First-principles data

According to LAK on r2SCAN geometries, an O atom (bonded to 3 In; 3.07 Å from the defect) at an O vacancy (charge +2; the missing O was bonded to 1 In, 1 Ga and 2 Zn; nearest metals In at 2.2 Å, Ga at 2.4 Å, Zn at 2.4 Å, Zn at 2.5 Å and In at 3.6 Å) in a-InGaZnO4 obtained at a quenching rate of 270 K ps⁻¹ (remark: such values missed their lab check; a learned potential made the glass) has a ¹⁷O quadrupolar coupling constant C_Q of 4.30 MHz.